Simulation summary

We ran r2SCAN+U on TiVO4 (space group #109) and found that its volume per atom is 10.1 Å³ per atom.
We ran r2SCAN+U on Mg6NiO8 (space group #225) and found that its position of the strongest infrared absorption band is 456 1/cm, its integrated IR intensity (strongest peak) is 4258 km/mol, its total integrated IR intensity is 7571 km/mol and its highest polar LO phonon frequency is 688 1/cm.